Formula  Case  Method  Remark  Maximum cross-section σ_max of the 1st of 4 O K-edge absorption peaks [Mb]  σ_peak (O K-edge, 2nd of 4 peaks) [Mb]  Peak absorption cross section σ_peak at the oxygen K edge (3rd peak out of 4) [Mb]  O K-edge absorption cross section at the 4th of 4 peaks [Mb]
melt-quenched amorphous InGaZnO₄ (quench rate 270 K/ps)  O atom (neighbours Zn at 1.96 Å (which has 4 O), Zn at 1.98 Å (4 O), In at 2.05 Å (4 O); 2.93 Å from the defect) at an O vacancy (charge +2; the missing O was bonded to 1 In and 2 Zn; nearest metals Zn at 1.9 Å, Zn at 2.3 Å, In at 2.4 Å, Zn at 3.3 Å and In at 3.3 Å), 1 eV broadening, energies calibrated against the measured ZnO peak  r2SCAN with a full core hole  not checked against measurements; a learned potential made the glass  0.83  0.68  0.53  0.51